Simulation summary

CaMgZn in Pnma, orthorhombic by PBE => modulus of elasticity in shear 16 GPa, Young's modulus 42 GPa
YPd2Pt in P42/mmc by r²SCAN => theoretical density 12.00 g cm⁻³, energy relative to competing phases -1 meV/atom, atomisation energy per atom 5.45 eV/atom, Fermi-level density of states 0.53 per eV per atom